First-principles data

Task: estimate the r²SCAN result for an O vacancy occupied by a single H atom in a-InGaZnO4 (H bound to a pair of In atoms at distances of 1.79 and 2.30 Å, q = -1, no O closer to H than the one at 2.61 Å) (remark: a learned potential made the glass; this method's wavenumbers just missed their lab check).
Answer: harmonic ν_max of H 1518 cm-1 and Bader net charge on hydrogen -0.44 e